Simulation summary

According to DFT-HSE06, tolovkite (IrSbS) has an E_f of -0.67 eV atom⁻¹.
At the r2SCAN0 level, Ba23Sr8AgO32 (P4/mmm) shows a calculated E_gap of 1.77 eV.
At the r2SCAN+rVV10 level, a neutral Bi vacancy in Bi4As2S3 (R-3m) shows a ΔM_tot per vacancy of 0.00 μB.
According to DFT-r2SCAN, the (11-21) surface of YCuIn (P-62m) has a r²SCAN adsorption energy E_ads of molecularly adsorbed CO2 of -2.34 eV.
According to r2SCAN+rVV10, Rb2Ge2S5 (C2/c, no. 15) has an atomic volume of 28.4 Å³/atom.
At the DFT-HSE06 level, RbRuS2 (C2/c, no. 15) shows a B (HSE06) of 23 GPa, an elastic shear modulus μ at the HSE06 level of 12 GPa and a Young's modulus calculated with HSE06 of 30 GPa.
At the DFT-r2SCAN level, the (130) face of Y4TiN5 (I4, no. 79) shows a surface energy σ of 1.10 J m-2.
According to DFT-r2SCAN, Mn15Ni16Ag (Fm-3m, no. 225) has an elastic shear modulus of 79 GPa and an elastic modulus of 203 GPa.